DFT results

AuCu3-type ScIn₃ (Pm-3m, #221) (-1.5% biaxial strain in the (111) plane) was studied in DFT-r2SCAN, where its lattice constant a equals 4.472 Å, its calculated density equals 7.236 g/cm3, its average distance from each atom to its closest neighbor equals 3.132 Å, its shortest In nearest-neighbour distance equals 3.132 Å, its largest In–ligand distance in the first coordination shell equals 3.191 Å and its ε_⊥ (normal to the (111) plane) equals 1.253 %. Experimentally, unstrained ScIn3 (Cu3Au type, Pm-3m) has a = 4.477 Å.